First-principles data

Formula & Symmetry & Case & Method & Remark & Result \\
\hline
3C-SiC & F-43m, No. 216 & Er$_{Si}$ center, neutral charge state, 1 unpaired electron, defect concentration 1 × 10²⁰ cm⁻³ & r2SCAN + T-matrix and Boltzmann transport & this method missed its lab check; leaves out scattering by the defect's spin or reorientation & mean phonon-defect scattering rate from the mass change alone (2 THz) 2.4 ns⁻¹; mean phonon-defect scattering rate from the mass change alone (3 THz) 26 ns⁻¹; mean phonon-defect scattering rate from the mass change alone (4 THz) 380 ns⁻¹; mean phonon-defect scattering rate from the mass change alone (6 THz) 160 ns⁻¹; mean phonon-defect scattering rate from the mass change alone (8 THz) 68 ns⁻¹; mean phonon-defect scattering rate from the mass change alone (12 THz) 62 ns⁻¹ \\
ZnInGaO$_4$ & R3m, No. 160 & Sn$_{Zn}$ center, ordered model, q = +2, n$_{def}$ = 1×10²⁰ cm⁻³, without phonon-carrier scattering & r2SCAN + T-matrix and Boltzmann transport & this method missed its lab check on dopants that give free carriers; the real, disordered material conducts heat much less well & mean phonon-defect scattering rate from the mass change alone (1.5 THz) 0.52 ns⁻¹ \\
InAs & - & vanadium at the In position, charge state 0, 2 unpaired spins, defect concentration 1e20 cm⁻³ & PBEsol (partly with r2SCAN force constants) + T-matrix and Boltzmann transport & the same calculation in r2SCAN missed its lab check; leaves out scattering by the defect's spin or reorientation; the host's gap nearly or wholly closes in this functional & mean phonon-defect scattering rate from the mass change alone (0.5 THz) 0.023 ns⁻¹; mean phonon-defect scattering rate from the mass change alone (1 THz) 0.59 ns⁻¹; mean phonon-defect scattering rate from the mass change alone (1.5 THz) 11 ns⁻¹; mean phonon-defect scattering rate from the mass change alone (2 THz) 24 ns⁻¹ \\
GaP & - & Ru$_{Ga}$ center, +1 charge state, 1 × 10²⁰ defects per cm³, excluding phonon scattering by free carriers & HSE06 (partly with r2SCAN force constants) + T-matrix and Boltzmann transport & the same calculation in r2SCAN missed its lab check on dopants that give free carriers; from a small supercell, whose images affect the defect strongly & mean phonon-defect scattering rate from the mass change alone (0.5 THz) 0.0018 ns⁻¹; mean phonon-defect scattering rate from the mass change alone (1 THz) 0.035 ns⁻¹; mean phonon-defect scattering rate from the mass change alone (1.5 THz) 0.25 ns⁻¹; mean phonon-defect scattering rate from the mass change alone (2 THz) 1.5 ns⁻¹; mean phonon-defect scattering rate from the mass change alone (3 THz) 19 ns⁻¹ \\
bixbyite In2O3 & Ia-3 & Fe on In's site, S6-symmetric In site, charge +1, 4 unpaired electrons, no free-carrier scattering, 1e20 defects/cm³ & PBEsol (partly with r2SCAN force constants) + T-matrix and Boltzmann transport & the same calculation in r2SCAN missed its lab check on dopants that give free carriers; leaves out scattering by the defect's spin or reorientation; the change in the bonds probably reaches beyond the atoms calculated & mean phonon-defect scattering rate from the mass change alone (0.5 THz) 0.0044 ns⁻¹; mean phonon-defect scattering rate from the mass change alone (1 THz) 0.069 ns⁻¹; mean phonon-defect scattering rate from the mass change alone (1.5 THz) 0.35 ns⁻¹; mean phonon-defect scattering rate from the mass change alone (2 THz) 1.2 ns⁻¹; mean phonon-defect scattering rate from the mass change alone (3 THz) 11 ns⁻¹; mean phonon-defect scattering rate from the mass change alone (4 THz) 24 ns⁻¹ \\
β-Si$_3$N$_4$ & - & Hf$_{Si}$ center, -2 charge state, 1 × 10²⁰ defects per cm³, excluding phonon scattering by free carriers & PBEsol (partly with r2SCAN force constants) + T-matrix and Boltzmann transport & the same calculation in r2SCAN missed its lab check on dopants that give free carriers; this method makes the pure crystal's conductivity far too high & mean phonon-defect scattering rate from the mass change alone (2 THz) 7.8 ns⁻¹; mean phonon-defect scattering rate from the mass change alone (3 THz) 94 ns⁻¹; mean phonon-defect scattering rate from the mass change alone (4 THz) 390 ns⁻¹; mean phonon-defect scattering rate from the mass change alone (6 THz) 130 ns⁻¹; mean phonon-defect scattering rate from the mass change alone (8 THz) 79 ns⁻¹; mean phonon-defect scattering rate from the mass change alone (12 THz) 66 ns⁻¹ \\
wurtzite BeO & - & C$_{Be}$ center, q = -2, C relaxed into a vacancy–C_i-like complex, phonon–electron scattering omitted, n$_{def}$ = 1 × 10^20 cm^-3 & PBEsol (partly with r2SCAN force constants) + T-matrix and Boltzmann transport & the same calculation in r2SCAN missed its lab check on dopants that give free carriers & mean phonon-defect scattering rate from the mass change alone (3 THz) 0.0059 ns⁻¹; mean phonon-defect scattering rate from the mass change alone (4 THz) 0.019 ns⁻¹; mean phonon-defect scattering rate from the mass change alone (6 THz) 0.11 ns⁻¹; mean phonon-defect scattering rate from the mass change alone (8 THz) 0.45 ns⁻¹; mean phonon-defect scattering rate from the mass change alone (12 THz) 2.9 ns⁻¹; mean phonon-defect scattering rate from the mass change alone (16 THz) 2.9 ns⁻¹ \\
AlSb & - & Fe$_{Al}$ center, charge state -1, 4 unpaired electrons, free-carrier scattering neglected, defect concentration 1 × 10²⁰ cm⁻³ & r2SCAN + T-matrix and Boltzmann transport & this method missed its lab check on dopants that give free carriers; leaves out scattering by the defect's spin or reorientation & mean phonon-defect scattering rate from the mass change alone (0.5 THz) 0.0039 ns⁻¹; mean phonon-defect scattering rate from the mass change alone (1 THz) 0.086 ns⁻¹; mean phonon-defect scattering rate from the mass change alone (1.5 THz) 1.1 ns⁻¹; mean phonon-defect scattering rate from the mass change alone (2 THz) 4.9 ns⁻¹; mean phonon-defect scattering rate from the mass change alone (3 THz) 3.5 ns⁻¹ \\
cubic BN & - & Co$_{B}$ center, charge state 0, 2 unpaired spins, defect concentration 1e20 cm⁻³ & r2SCAN + T-matrix and Boltzmann transport & this method missed its lab check; leaves out scattering by the defect's spin or reorientation; rough, as its electronic state depends on the k-points; the force constants are rough & mean phonon-defect scattering rate from the mass change alone (3 THz) 0.40 ns⁻¹; mean phonon-defect scattering rate from the mass change alone (4 THz) 1.5 ns⁻¹; mean phonon-defect scattering rate from the mass change alone (6 THz) 15 ns⁻¹; mean phonon-defect scattering rate from the mass change alone (8 THz) 160 ns⁻¹; mean phonon-defect scattering rate from the mass change alone (12 THz) 140 ns⁻¹; mean phonon-defect scattering rate from the mass change alone (16 THz) 68 ns⁻¹ \\
α-Ga2O3 & R-3c & La on Ga's site, neutral, La relaxed off the site, 1e20 defects/cm³ & HSE06 (partly with r2SCAN force constants) + T-matrix and Boltzmann transport & the same calculation in r2SCAN missed its lab check; the change in the bonds probably reaches beyond the atoms calculated & mean phonon-defect scattering rate from the mass change alone (1.5 THz) 0.31 ns⁻¹; mean phonon-defect scattering rate from the mass change alone (2 THz) 1.3 ns⁻¹; mean phonon-defect scattering rate from the mass change alone (3 THz) 22 ns⁻¹; mean phonon-defect scattering rate from the mass change alone (4 THz) 46 ns⁻¹; mean phonon-defect scattering rate from the mass change alone (6 THz) 30 ns⁻¹; mean phonon-defect scattering rate from the mass change alone (8 THz) 29 ns⁻¹ \\
alpha-Al$_2$O$_3$ & R-3c, No. 167 & vanadium at the Al position, charge state 0, 2 unpaired spins, defect concentration 1e20 cm⁻³ & r2SCAN + T-matrix and Boltzmann transport & this method missed its lab check; leaves out scattering by the defect's spin or reorientation & mean phonon-defect scattering rate from the mass change alone (2 THz) 0.060 ns⁻¹; mean phonon-defect scattering rate from the mass change alone (3 THz) 0.37 ns⁻¹; mean phonon-defect scattering rate from the mass change alone (4 THz) 1.5 ns⁻¹; mean phonon-defect scattering rate from the mass change alone (6 THz) 22 ns⁻¹; mean phonon-defect scattering rate from the mass change alone (8 THz) 60 ns⁻¹; mean phonon-defect scattering rate from the mass change alone (12 THz) 30 ns⁻¹ \\